DFT results

| Compound | Case | Functional | Remark | Result |
|---|---|---|---|---|
| the aqueous cleavage of the Si-O bond of Si(OH)2-O in the ring Si(OH)2O(SiH2O)3 (a cluster model of SiO2) by acid hydrolysis with H3O⁺ | 3 further explicit waters, etchant at 1 mol/L, associative path | ωB97M-V/SMD//B3LYP-D4 | this method missed its lab check; in ωB97M-V/SMD it lies below a neighboring minimum, so is no barrier from that side; probably too high, as the hydronium must stay beside the bond | Gibbs free energy of the first transition state (Si-O bond formation) relative to the separated reactants at 25 °C 80.3 kJ/mol; relative Gibbs energy of TS2 (hydrogen transfer, 25 °C, separated reactants as zero) 86.4 kJ/mol |
| interstitial H in amorphous In-Ga-Zn oxide (In:Ga:Zn = 3:1:1) | mean over sites | HSE06 + transition-state theory with r²SCAN prefactors | a learned potential made the glass; not checked against measurements; in r2SCAN it would probably ionise first at some sites | log10(rate/s⁻¹) at T = 100 °C, metal-bound H hopping to another metal by the lowest-barrier path, charge -1 3.0; log10(rate/s⁻¹) at T = 250 °C, metal-bound H hopping to another metal by the lowest-barrier path, charge -1 5.7; log10(rate/s⁻¹) at T = 400 °C, metal-bound H hopping to another metal by the lowest-barrier path, charge -1 7.3 |
| e + CrOCl₂ → O + CrCl₂+ + 2e (dissociative ionization, gas phase) | - | CCSD(T)//ωB97X-D3(BJ) | not checked against measurements; some of this molecule's thresholds have a large triples correction | Eth (thermochemical, 0 K) 14.66 eV |
| gaseous MgI(OH) | name: hydroxoiodomagnesium | ωB97M-V without VV10//ωB97X-D3(BJ) | - | molecular dipole moment 1.64 D |
| bare W(110) | reaction MoCl5 → MoCl5* (between the inhibitors) at a full inhibitor layer of iodoethane (bound by EtI → C2H4* + I* + ½ H2; 2.7 per nm²), 1.48 nm² cell, gas at 10 Pa | transition-state theory on r²SCAN+rVV10 | not checked against measurements; from a constrained structure, not a true saddle; the adsorbed precursor is ionized, so this holds only at about one per cell; the inhibitors move aside, over an unknown barrier; the top may be a constrained point on the way into the layer; with estimated vibrations | Arrhenius activation energy of the reaction from the adsorbed state at 400 °C 0.11 eV; lg(A/s⁻¹) for the forward reaction of the adsorbed reactant, T = 400 °C 12.2; log10 of the surface reaction rate constant relative to the adsorbed state, k in s⁻¹, T = 400 °C 11.4; base-10 logarithm of the per-site forward rate in s⁻¹ at 400 °C, assuming no reverse reaction 4.1 |
| bond cleavage in adsorbed SiHN(C(CH₃)(NCH(CH₃)₂))(CH(CH₃)₂) yielding the adsorbates SiN(C(CH₃)(NCH(CH₃)₂))(CH(CH₃)₂) and H on CoSi₂(110) with mixed Co/Si termination | - | harmonic transition-state theory on optB88-vdW//rev-vdW-DF2 | the same calculation in rev-vdW-DF2 missed its lab check on barriers; the saddle has no imaginary mode on a rigid slab; the surface itself rearranges | log10(kf/s⁻¹) at 200 °C 6.9; log10(kf/s⁻¹) at 300 °C 8.1; log10(kf/s⁻¹) at 400 °C 8.9; log10 of the reverse rate constant in s⁻¹ at 300 °C, per site at unit coverages 4.0 |
| amorphous In-Ga-Zn-O (In:Ga:Zn = 4:2:3) | Ga atom (neighbours O at 1.82, 1.85 and 1.92 Å; H at 1.60 Å; nearest metal Zn at 2.84 Å; 1.6 Å from the defect) at an O vacancy holding one H (charge -1; as H on metal; the missing O was bonded to 1 In, 1 Ga and 2 Zn; nearest metals Ga at 1.7 Å, Zn at 2.1 Å, In at 2.5 Å, Zn at 2.9 Å and Zn at 3.5 Å) | HSE06 ΔSCF on r²SCAN geometries | not checked against measurements; a learned potential made the glass; it may ionize in a larger cell; metals trap two of the electrons, and in HSE06 such forms are almost never as stable as charge +1; without the cell's charged background, about 0.2 eV higher per unit of positive charge | Ga 2p core-level shift (CLS) from the mean Ga binding energy in the pristine film 0.21 eV |
| hydroxylated α-cristobalite SiO₂(101) (single silanols, 4.9 OH/nm²) | O atom (in C3H11HfO3Si; bonded to H and Hf; accepting an H bond from O; one of 2 alike) of the adsorbed product of the step Hf-O-H* + SiMe3(NMe2) → Hf-O-SiMe3* + HNMe2 (earlier: HfCl4 binds at O-H and loses Cl as HCl, then H2O replaces the grafted group's Cl with OH, releasing HCl (three times)), coverage 0.61 per nm² | PBEsol ΔSCF on r²SCAN+rVV10 geometries | not checked against measurements; the product may have lower forms | O 1s XPS peak shift in binding energy, referenced to O with 2 bonded H neighbours in H₂O vapour -2.24 eV |